rev-vdW-DF2 gives Al(Me-amd)Cl adsorbed on Al-terminated Ni2Al3(10-11) (Me-amd: N,N'-dimethylacetamidinate) a shortest bond from adsorbate Al to surface Al of 2.52 Å, a shortest bond from adsorbate N to surface Al of 2.00 Å, a shortest bond from adsorbate C to surface Al of 2.05 Å, a Al-N bond length within the adsorbate of 1.95 Å, a longest C-N bond length within the adsorbate of 1.55 Å and a Al-C bond length within the adsorbate of 2.50 Å. r2SCAN gives an O atom (bonded to 1 In, 1 Ga and 2 Zn; to 1 In and 3 Zn without the defect; 2.80 Å from the defect) at interstitial H (charge -1; as a hydroxyl; nearest metals Zn at 2.4 Å, Zn at 2.4 Å, Zn at 2.4 Å, Ga at 2.6 Å and In at 2.7 Å) in amorphous In-Ga-Zn oxide (In:Ga:Zn = 5:1:6) (remark: such values missed their lab check; a learned potential made the glass; it may ionize in a larger cell; metals trap two of the electrons, and in HSE06 such forms are almost never as stable as charge +1; includes a lasting rearrangement of the glass) a quadrupole coupling C_Q of ¹⁷O of 2.52 MHz and a field-gradient asymmetry η of 0.29. ωB97X-V predicts that the gas-phase ligand exchange Ru(Me-amd)2(CO)2 + SiH(CH3)3 → RuH(Me-amd)(CO)2 + Si(CH3)3(N(C(CH3)(NCH3))(CH3)) (Me-amd: N,N'-dimethylacetamidinate) has a Ru-H distance (new bond in the first product) of 1.54 Å, a Ru-H Mayer bond order (new bond in the first product) of 0.95 and a Hirshfeld charge on the Ru in the first product of 0.34 e. r2SCAN predicts that a Si dangling bond (backed by one Ge, one O and one Si) near the interface of HfO2/SiO2 on Si0.75Ge0.25(001) strained to Si (0.6 Å into the Si0.75Ge0.25 from interface 1, the upper (001) face of Si0.75Ge0.25 against SiO2, total charge +1, reaction: Si-H → bare Si + H on a nearby anion) (remark: one path at one site in one model; the end is hardly a minimum; the same calculation in HSE06 missed its lab check) has a reverse barrier of 0.00 eV. harmonic transition-state theory on RPBE//rev-vdW-DF2 gives the reaction HI* → H* + I* on Rh(111) precovered with 1.9 (Cp) per nm² (1.57 nm² cell) (remark: the saddle is mainly another motion than the bond's breaking) a log10 of the backward rate constant in s⁻¹ (300 °C, per site at unit coverages) of -4.3. r2SCAN predicts that surface V_Si on LaSi2(101) (ThSi2 prototype, Si termination) (unreconstructed surface) (remark: this method missed its lab check on pure metals' adatoms; its lowest form is 2 × Si vacancy plus Si adatom; a lower form of the defect may exist; may not be converged with the cell's size; uses lower magnetic states in which it wasn't relaxed; another, rearranged cut of this plane is lower; this ideal face wouldn't be stable in equilibrium) has a migration barrier (along [010]) of 1.27 eV, a migration barrier counted from the lowest metastable state on its path (along [010]) of 1.11 eV and a saddle-point energy relative to the unreconstructed defect (along [010]) of 1.24 eV. r2SCAN predicts that a Ga atom (bonded to 5 O; to 4 O without the defect; 3.79 Å from the defect) at an O vacancy with two H 3.9 and 4.1 Å away (charge 0; as two H on metals; the missing O was bonded to 3 Ga; the metals nearest to the vacant site are Ga at 2.1 Å, Ga at 2.1 Å, Ga at 2.8 Å, Ga at 2.9 Å and Ga at 2.9 Å) in amorphous In-Ga oxide (In:Ga = 1:5) (remark: not checked against measurements; a learned potential made the glass; includes a lasting rearrangement of the glass; with the core hole its sign may differ) has an initial-state Ga 1s binding-energy shift (relative to its element's mean in the defect-free film) of -0.11 eV and an initial-state Ga 1s binding-energy shift (relative to the same atom without the defect) of -0.09 eV. LAK on r2SCAN geometries predicts that a Zn atom (bonded to 4 O; 2.60 Å from the defect) at interstitial H (charge -1; as a hydroxyl; nearest metals Zn at 2.5 Å, Zn at 2.6 Å, Zn at 2.6 Å, In at 2.7 Å and In at 2.8 Å) in amorphous In-Zn-O with In:Zn = 2:1 (remark: such values missed their lab check; a learned potential made the glass; it may ionize in a larger cell; metals trap two of the electrons, and in HSE06 such forms are almost never as stable as charge +1) has a quadrupole coupling C_Q of ⁶⁷Zn of 19.8 MHz. r2SCAN predicts that Sc at the Mg position neighboring a missing Mg atom in MgO (charge -1, atom: O with 5 Mg at 1.98 to 2.05 Å, 2.2 Å from the defect) has a Bader charge of O (ground state) of -1.64 e and a change in the Bader charge of O (from the perfect crystal) of 0.03 e. ωB97M-V//ωB97X-D3(BJ) gives the gas-phase dissociation MoF5(NiPr2)⁻ → MoF5⁻ + NiPr2 (remark: not checked against measurements) a dissociation energy at 0 K of 2.02 eV. PBEsol gives the band of the C-H stretch of CH2 bonded to C and N (the lower in wavenumber of 2 such; one mode per cell) at the reacting site after the step Ge-H* + Hf(NEtMe)4 → Ge-NEtMe* + HfH(NEtMe)3 on H–Ge(100)(2×1) with one Ge–H bond per dimer atom (simulation cell of 1.3 nm²) (remark: not checked against measurements; the product may have lower forms) an infrared intensity (per cell, field normal to the surface) of 0.3 km/mol. r2SCAN+rVV10 gives one adsorbed Au atom on a (111)-oriented Cu substrate compressed by 1.5% along both in-plane directions a distance to the nearest Cu atom (at its lowest site) of 2.50 Å, a height above the clean surface's outermost atom (at its lowest site) of 2.01 Å, a Bader charge (at its lowest site) of -0.30 e, a magnitude of its Hirshfeld spin moment (at its lowest site) of 0.00 μB and an energy in the hcp hollow less that in the fcc hollow of 0.014 eV. r2SCAN ΔSCF on r2SCAN+rVV10 geometries predicts that a surface Mo atom (bonded to 10 Mo, and to N of the adsorbate; 0.1 Å above the adsorbate-free surface's top heavy atom) beside intact adsorbed tBuNH2 on bare Mo(110) (coverage 0.89 per nm²) (remark: its lab check passed, but had no case like this) has a core-level Mo 3d5/2 binding energy (from the Fermi level, calibrated to one measured line) of 227.84 eV, a core-level Mo 3d5/2 binding-energy shift (relative to the substrate's own line) of -0.06 eV, an initial-state part of the Mo 3d5/2 shift (relative to the substrate's own line) of 0.10 eV and a final-state (screening) part of the Mo 3d5/2 shift (relative to the substrate's own line) of -0.16 eV. transition-state theory with Eckart tunneling on PW6B95-D3(BJ)//ωB97X-D3(BJ) gives the gas-phase ligand-exchange reaction SiH2I2 + BCl3 → SiHClI2 + BHCl2 (remark: not checked against measurements) a log10 of the rate constant in cm³ molecule⁻¹ s⁻¹ (100 °C, high-pressure limit) of -26.9, a log10 of the rate constant in cm³ molecule⁻¹ s⁻¹ (200 °C, high-pressure limit) of -24.4, a log10 of the rate constant in cm³ molecule⁻¹ s⁻¹ (300 °C, high-pressure limit) of -22.8 and a log10 of the rate constant in cm³ molecule⁻¹ s⁻¹ (400 °C, high-pressure limit) of -21.6. PBEsol ΔSCF on r2SCAN+rVV10 geometries gives an O atom (in C6O5W; bonded to C, and to Ga of the surface; O-C 1.19 Å, O-surface Ga 2.14 Å) of reacted W(CO)6 (split into C6O5W (on Ga and N) and O (on Ga)) on clean GaN(10-10) surface (θ = 1.01 nm⁻²) (remark: its lab check passed, but had no case like this; other products may be lower) a core-level O 1s binding energy (from the vacuum level of the adsorbate-free surface, calibrated to one measured line) of 537.88 eV. r2SCAN gives Mo at the Cu(111)/TiN(111) coincidence interface with Ti-terminated TiN (solute occupying an Cu site 1.1 Å from the interface plane, one per 0.66 nm², surface cells matched 4:3, rotated by 30°, TiN strained -2.4% and -2.4%) (remark: not checked against measurements; an idealized interface, with no sites tried inside the TiN) a segregation energy from a substitutional site in bulk Cu (negative if bound) of -0.69 eV. DLPNO-CCSD(T)/CBS//B3LYP-D4 plus ωB97M-V/SMD solvation predicts that aqueous etching of the Si–O linkage of the cluster Si(OH)3-OC2H5, a model of deposited SiO2, by HF (with 3 extra explicit water molecules and 1 M etchant, via an associative route) (remark: this method missed its lab check) has a Gibbs energy barrier at 25 °C (largest rise from the reactants or any minimum reached first) of 73.8 kJ/mol and a log10 of the Eyring rate per bond in s⁻¹ (25 °C, 1 mol/L of etchant) of -0.1. r2SCAN+rVV10 predicts that the band of the antisymmetric Hf-N stretch of N bonded to two C and Hf (mixed with the skeletal bend at N bonded to two C and Hf; rock of CH3 bonded to N; one mode per cell) at the reacting site after the step Hf(NMe2)4 → Hf(NMe2)3* + NMe2* on Ru(0001) covered by a quarter monolayer of hcp-hollow O in a (2×2) structure (simulation cell of 1.0 nm²) (remark: not checked against measurements; the product may have lower forms) has an infrared intensity (per cell, field normal to the surface) of 3.6 km/mol. r2SCAN+rVV10 with HSE06 band edges gives interstitial Cr in gamma-InSe (R3m) (in the growth that favours it most, with chemical potentials relative to the elements of -0.2 eV for Cr) (remark: a lower state may be missing; not checked against measurements) a formation energy with Fermi level at valence band top (charge +2) of 0.28 eV, a formation energy with Fermi level at valence band top (charge +1) of 0.51 eV and a formation energy with Fermi level in mid gap of 1.09 eV. TASK on r2SCAN geometries gives bulk AlAs (F-43m) in which 1.56% of the aluminum sites are occupied by zinc (impurity density 3.4×10²⁰ cm⁻³) (non-SOC calculation, ordered array of neutral impurities, host at its undoped r2SCAN lattice constants) (remark: the same calculation in HSE06 missed its lab check) an optical effective mass of the holes of 0.592 m_e and a unscreened plasma energy of 0.892 eV. HSE06 gives the Li interstitial in ordered Mg0.75Cd0.25Te (P-43m) (ordered alloy, chemical potentials referenced to the elemental phases) (remark: a lower state may be missing; not checked against measurements) a formation energy with Fermi level in mid gap of -0.96 eV, a most stable charge with Fermi level in mid gap of 1 e and a formation energy with Fermi level at valence band top (charge +1) of -2.33 eV. DD-PBE0 + transition-state theory with r2SCAN prefactors predicts that interstitial H in amorphous In-Ga oxide (In:Ga = 1:1) (180-atom sample no. 4) (remark: a learned potential made the glass; the activation energy is too high, to judge by measurements) has a log10 of the diffusivity's Arrhenius prefactor in cm²/s (charge +1, 100 to 400 °C) of -1.4. r2SCAN ΔSCF on r2SCAN+rVV10 geometries gives a Cl atom (in Cl4W; bonded to W, and to Ir of the surface; one of 3 alike) of the adsorbed product of the step WCl5 → WCl4* + Cl* on adsorbate-free Ir (111) facet (θ = 0.98 nm⁻²) (remark: its lab check passed, but had no case like this; the product may have lower forms) a core-level Cl 2p3/2 binding energy (from the Fermi level, calibrated to one measured line) of 198.55 eV. r2SCAN ΔSCF on r2SCAN+rVV10 geometries predicts that a surface O atom (bonded to 2 Hf, and to Si of the adsorbate; 0.1 Å above the adsorbate-free surface's top heavy atom) beside reacted SiI4 (split into I3Si (on Hf and O) and I (on Hf)) on bare monoclinic HfO2(-111) (coverage 0.76 per nm²) (remark: its lab check passed, but had no case like this; other products may be lower) has a core-level O 1s binding energy (from the vacuum level of the adsorbate-free surface, calibrated to one measured line) of 536.79 eV, a core-level O 1s binding-energy shift (relative to the substrate's own line) of 1.31 eV, an initial-state part of the O 1s shift (relative to the substrate's own line) of 0.86 eV and a final-state (screening) part of the O 1s shift (relative to the substrate's own line) of 0.45 eV.